## unsupported 6-cation-layer (110) slab cleaved from ferroelectric o-HfO2 (Pca21), bulk P ∥ c, clean slab
r2SCAN+rVV10 results
remark: not checked against measurements; the k-mesh can miss a band edge
electron affinity from the bulk CBM, averaged over both surfaces: 1.24 eV

## unsupported 8-cation-layer (110) slab cleaved from ferroelectric o-ZrO2 (Pca21), polar along c, each face carrying 1 NH in place of 1 O per 37 Å²
HSE06 on r2SCAN+rVV10 geometries results
remark: not checked against measurements; sensitive to the arrangement of H; the k-mesh can miss a band edge
electron affinity from the bulk CBM, averaged over both surfaces: 1.19 eV